Simulation summary

Ca$_2$Ge$_3$MgPt$_4$ (P$\bar{4}$m2, #115) | PET-OMat-S (machine-learned potential) (remark: without LO-TO splitting) | maximum zone-center phonon frequency (no LO-TO splitting) 279 cm⁻¹
Mo$_{17}$O$_{47}$ (P2/m, #10) | MACE-MPA-0 (machine-learned potential) (remark: without LO-TO splitting) | maximum zone-center phonon frequency (no LO-TO splitting) 788 cm⁻¹